Calculated properties

reaction Hf(N(CH3)2)4(g) + 1/2 Si2H6(g) → HfSi(s) + 4 CH3NCH2(g) + 7/2 H2(g)
functional: rev-vdW-DF2
remark: this method missed its lab check, putting depositions too far uphill
electronic reaction energy: 4.81 eV
reaction free energy with each gas at 1 bar (200 °C): 0.33 eV
reaction free energy with each gas at 1 bar (300 °C): -0.46 eV
reaction free energy with each gas at 1 bar (400 °C): -1.25 eV

substitutional As on the Ga site near the interface of HfO2 on GaAs(110), interface 2 (HfO2 at the lower (110) face of GaAs), 1.1 Å into GaAs, bonded to 3 As + 1 O
functional: DFT-HSE06
remark: one site in one model; includes a wider rearrangement of the stack; the defect moves or rebonds away from this site; not converged with the cell's size; this method missed its lab check
transition level above valence band of GaAs (0/-2): 0.90 eV
transition level below conduction band of GaAs (0/-2): 0.35 eV
transition level above valence band of amorphous HfO2 (0/-2): 4.01 eV
transition level below conduction band of amorphous HfO2 (0/-2): 1.55 eV

wurtzite GaN in P63mc, hexagonal, Ga-site Mg neighboring F in an interstitial position, charge 0, atom: F with 1 N at 1.51 Å and 1 Mg at 1.86 Å, part of the defect
functional: HSE06 ΔSCF on r²SCAN geometries
remark: such values missed their lab check, which had only other elements
core-level F 1s binding-energy shift (relative to F on N's site at charge +2): -0.58 eV

the aqueous oxidation of the Si-Si bond of Si(SiH3)F2-SiH3 (a cluster model of silicon) by H2O2, 1 further explicit water, etchant at 1 mol/L, multistep oxidation
functional: DLPNO-CCSD(T)/CBS//B3LYP-D4 plus ωB97M-V/SMD solvation
remark: this method missed its lab check; the change with temperature is unreliable
log10 of the Eyring rate per bond in s⁻¹ (80 °C, 1 mol/L of etchant): -5.1

hydroxylated monoclinic HfO2(-111) surface bearing 2.3 terminal OH and 2.3 bridging OH per nm², reaction O-H* + ZrBr4 → O-ZrBr3* + HBr (first ligand exchange), computational cell spanning 1.31 nm^2
functional: rev-vdW-DF2//r²SCAN+rVV10
remark: r2SCAN+rVV10 missed its lab check on barriers; a barrierless path may exist; a higher saddle may lie on the way; a lower path may exist; other bonds change too; the path ends above the lowest product, and the step's own rise may be far lower
overall barrier (largest rise from any state to a later one, desorption included): 1.55 eV

gas-phase ion-pair formation e⁻ + SeMe(NEt2) → SeMe⁻ + NEt2⁺ (rearranged) + e⁻
functional: CCSD(T)//ωB97X-D3(BJ)
remark: not checked against measurements
thermochemical threshold energy at 0 K: 5.46 eV

Pca2₁ ZrO2 with 6.25% Ce on the cation sites, (111) layer under equibiaxial strain of +1%, one Zr30Ce2O64 special quasi-random cell, domain-wall-free switching through Pbcm with oxygen displaced across the cation layers
functional: DFT-PBEsol
remark: the same calculation in r2SCAN+rVV10 missed its lab check; real films switch at far lower fields
intrinsic coercive field from the path's steepest slope (forward): 14.4 MV/cm
intrinsic coercive field from the path's steepest slope (backward): 14.5 MV/cm

bare NiSi (010) substrate (Pnma axes, b < a, c), surface Si atom (bonded to 4 Ni and Si, and to Ta of the adsorbate; 0.1 Å above the adsorbate-free surface's top heavy atom) beside reacted TaF5 (split into F4Ta (on Si) and F (on Si)), surface coverage 0.89 nm⁻²
functional: PBEsol ΔSCF on r²SCAN+rVV10 geometries
remark: its lab check passed, but had no case like this; the thin slab distorts; the surface is metastable, as it has a lower form; other products may be lower
core-level Si 2p3/2 binding energy (from the Fermi level, calibrated to one measured line): 99.11 eV
core-level Si 2p3/2 binding-energy shift (relative to the substrate's own line): -0.66 eV